Simulation summary

Crystal; Symmetry; System; Method; Remark; Result
L21 Ru2NbAl; -; -; PBEsol + Boltzmann transport; "the same calculation in r2SCAN missed its lab check; it has a gap in HSE06, so may be no metal"; "ρph(295 K) 27.3 uOhm cm; ρph(373 K) 34.4 uOhm cm; ρph(673 K) 56.1 uOhm cm"
NbPd2; Immm; c > b > a; PBEsol + Boltzmann transport with electron-phonon scattering; the same calculation in r2SCAN missed its lab check; "ρph along the a axis at 295 K 8.50 uOhm cm; electrical resistivity due to phonon scattering at 295 K, current along b 9.46 uOhm cm; phonon-limited electrical resistivity along c at 295 K 19.3 uOhm cm; 295 K lattice-scattering resistivity ρph (harmonic mean over the three principal axes) 10.9 uOhm cm; electron mean free path λ at 295 K, from the ρλ product and the phonon-limited resistivity 7.71 nm"
RuSb; Pnma; -; RPBE + Boltzmann transport; "the same calculation in r2SCAN missed its lab check; the mean free path is too short for Boltzmann transport to be reliable"; "ρph along the a axis at 295 K 118 uOhm cm; electrical resistivity due to phonon scattering at 295 K, current along b 40.8 uOhm cm; phonon-limited electrical resistivity along c at 295 K 83.7 uOhm cm; ρph,avg at 295 K (average over directions) 66.8 uOhm cm"
Heusler MgNi2In; Fm-3m; -; RPBE + Boltzmann transport; the same calculation in r2SCAN missed its lab check; "ρph(295 K) 7.11 uOhm cm; ρph(373 K) 9.13 uOhm cm; ρph(673 K) 16.8 uOhm cm"
YAu; Cmcm; cell edges ordered a < c < b; RPBE + Boltzmann transport with electron-phonon scattering; the same calculation in r2SCAN missed its lab check; "ρph along the a axis at 295 K 25.9 uOhm cm; electrical resistivity due to phonon scattering at 295 K, current along b 36.8 uOhm cm; phonon-limited electrical resistivity along c at 295 K 28.1 uOhm cm; 295 K lattice-scattering resistivity ρph (harmonic mean over the three principal axes) 29.6 uOhm cm; electron mean free path λ at 295 K, from the ρλ product and the phonon-limited resistivity 5.27 nm"
ZrNi2Si2; I4/mmm; -; r2SCAN with spin–orbit coupling + Boltzmann transport; the same calculation in r2SCAN missed its lab check; "ρph along the a axis at 295 K 15.9 uOhm cm; phonon-limited electrical resistivity along c at 295 K 8.65 uOhm cm; ρph,avg at 295 K (average over directions) 12.4 uOhm cm"
FeB-type hafnium monosilicide; -; -; PBEsol + Boltzmann transport; the same calculation in r2SCAN missed its lab check; "ρph along the a axis at 295 K 17.8 uOhm cm; electrical resistivity due to phonon scattering at 295 K, current along b 17.2 uOhm cm; phonon-limited electrical resistivity along c at 295 K 17.2 uOhm cm; ρph,avg at 295 K (average over directions) 17.4 uOhm cm"
hcp Zn; P63/mmc; -; r2SCAN + Boltzmann transport with electron-phonon scattering; -; "ρph along the a axis at 295 K 6.59 uOhm cm; phonon-limited electrical resistivity along c at 295 K 8.41 uOhm cm; 295 K lattice-scattering resistivity ρph (harmonic mean over the three principal axes) 7.10 uOhm cm; electron mean free path λ at 295 K, from the ρλ product and the phonon-limited resistivity 13.7 nm"
L12 ScRh3; -; -; RPBE + Boltzmann transport; the same calculation in r2SCAN missed its lab check; "ρph(295 K) 16.2 uOhm cm; ρph(373 K) 20.6 uOhm cm; ρph(673 K) 37.1 uOhm cm"
CrB-type niobium monoboride; Cmcm; c < a < b setting; PBEsol + Boltzmann transport with electron-phonon scattering; the same calculation in r2SCAN missed its lab check; "ρph along the a axis at 295 K 11.4 uOhm cm; electrical resistivity due to phonon scattering at 295 K, current along b 8.03 uOhm cm; phonon-limited electrical resistivity along c at 295 K 7.52 uOhm cm; 295 K lattice-scattering resistivity ρph (harmonic mean over the three principal axes) 8.69 uOhm cm; electron mean free path λ at 295 K, from the ρλ product and the phonon-limited resistivity 16.1 nm"
δ′-Al3Li; Pm-3m; -; r2SCAN + Boltzmann transport; this method missed its lab check; "ρph(295 K) 4.58 uOhm cm; ρph(373 K) 6.07 uOhm cm; ρph(673 K) 11.6 uOhm cm"
LiRuGa2; Fm-3m; -; r2SCAN + Boltzmann transport with electron-phonon scattering; this method missed its lab check; "ρph(295 K) 23.2 uOhm cm; electron mean free path λ at 295 K, from the ρλ product and the phonon-limited resistivity 3.78 nm"
alpha-ThSi2-type lanthanum disilicide; I4_1/amd; -; r2SCAN with spin–orbit coupling + Boltzmann transport; the same calculation in r2SCAN missed its lab check; "ρph along the a axis at 295 K 22.4 uOhm cm; phonon-limited electrical resistivity along c at 295 K 24.1 uOhm cm; ρph,avg at 295 K (average over directions) 23.0 uOhm cm"
Nb2AlC MAX phase; -; -; r2SCAN with spin–orbit coupling + Boltzmann transport; the same calculation in r2SCAN missed its lab check; "ρph along the a axis at 295 K 12.1 uOhm cm; phonon-limited electrical resistivity along c at 295 K 62.6 uOhm cm; ρph,avg at 295 K (average over directions) 16.5 uOhm cm"
Na; Im-3m; -; PBEsol + Boltzmann transport with electron-phonon scattering; -; "ρph(295 K) 3.61 uOhm cm; electron mean free path λ at 295 K, from the ρλ product and the phonon-limited resistivity 38.6 nm"
CsCl-type LaIn; -; -; RPBE + Boltzmann transport with electron-phonon scattering; "the same calculation in r2SCAN missed its lab check; the lattice has imaginary phonons at 295 K in one or more functionals"; "ρph(295 K) 40.1 uOhm cm; electron mean free path λ at 295 K, from the ρλ product and the phonon-limited resistivity 7.46 nm"